Computed values

Si (Fd-3m), Pd on Si's site at the 30° Shockley partial, Burgers vector 1/6⟨112⟩, line along ⟨110⟩, glide plane (111), core structure: glide set, with its core atoms paired along the line, one defect per 15.4 Å of line / DFT-r2SCAN / d_NN(Pd) at the dislocation core, q = 0 2.36 Å / net atomic charge of Pd at the dislocation core from Löwdin population analysis, charge state 0 0.33 e / lowest-energy site to core center distance (q = 0) 1.9 Å / ΔV/V (Voronoi) of its most favorable site in the clean core (q = 0) 8.2 %